Q: What does r2SCAN+rVV10 give for the reaction O-H* + SiMe4 → O-SiMe3* + CH4 (first ligand exchange) on amorphous SiO2 with a surface OH density of 4.1 nm⁻² (1.45 nm² cell) (remark: this method missed its lab check on barriers; one patch of a glass that a learned potential made; the reference surface relaxed to a lower form)?
A: The transition-state energy above the adsorbed reactants is 1.57 eV, the E(TS) − E(separated reactants) is 0.95 eV, the transition-state energy relative to the adsorbed products is 2.73 eV and the overall barrier Eb (biggest climb from any state to a downstream state, up to and including desorption) is 1.57 eV.